Calculated properties

| Compound | Space group | Case | Theory | Size of cubic forces relative to harmonic forces in per cent for classical thermal motion | Γ_4ph as a percentage of Γ_total for heat-carrying phonons | Percentage of κ_lat carried by phonon coherences |
|---|---|---|---|---|---|---|
| Er₃LaS₆ | No. 11 | T/K = 600 | DFT-r2SCAN | 24 | 8 | 15 |
| spiroffite-type Co₂Te₃O₈ | - | T/K = 300 | r2SCAN+U | 15 | 9 | 15 |
| Ca2ZrTiO6 | P21/c | at 300 K | DFT-r2SCAN | 15 | 10 | 19 |
| InCaF₃ | No. 160 | T/K = 300 | DFT-r2SCAN | 28 | 12 | 13 |
| CrSb₂S₆ | No. 12 | T/K = 600 | r2SCAN+rVV10 | 24 | 10 | 5 |
| Bi₂Ge₃Te₆ | No. 160 | T/K = 600 | r2SCAN+rVV10 | 29 | 20 | 19 |
| YCrB₂O₆ | No. 148 | T/K = 300 | r2SCAN+U | 13 | 4 | 3 |
| bcc tantalum metal | - | T/K = 600 | DFT-r2SCAN | 17 | 31 | 0.00 |
| Ca3MoN4 | Pmn21 | at 300 K | DFT-r2SCAN | 14 | 4 | 3 |
| Ru₄CeAs₁₂ | No. 204 | T/K = 600 | DFT-r2SCAN | 20 | 11 | 8 |
| Sm3SbO3 | C2/m | at 300 K | DFT-r2SCAN | 17 | 8 | 8 |
| ZnSr₂P₂ | No. 36 | T/K = 300 | r2SCAN+rVV10 | 17 | 20 | 12 |
| tetragonal palladium(II) sulfide | - | T/K = 300 | DFT-r2SCAN | 15 | 13 | 1 |
| NiCaF₆ | No. 148 | T/K = 300 | r2SCAN+U | 16 | 41 | 28 |
| magnesium hafnate | No. 161 | T/K = 600 | DFT-r2SCAN | 20 | 8 | 9 |
| Cu₂CaO₄ | No. 88 | T/K = 600 | DFT-r2SCAN | 22 | 7 | 6 |